Calculated properties

transition-state theory on HSE06-D3(BJ)//r²SCAN+rVV10 run on a-HfO2 surface covered with fluorine at 6.7 atoms/nm², MoO2Cl2 adsorbed on a full inhibitor layer of butanethiol (bound by BuSH + F* → C4H9S* + HF; 4.2 per nm²), less one molecule per cell,, 1.19 nm² supercell (remark: not checked against measurements; one patch of a glass that a learned potential made; the slab has a lower form; with estimated vibrations) finished: E_a(molecular desorption, 400 °C) in the Arrhenius rate law = 1.03 eV, base-10 logarithm of the rate constant for desorption of the intact molecule in s⁻¹ at 250 °C = 8.0, base-10 logarithm of the rate constant for desorption of the intact molecule in s⁻¹ at 400 °C = 10.2, base-10 logarithm of the rate constant for desorption of the intact molecule in s⁻¹ at 550 °C = 11.6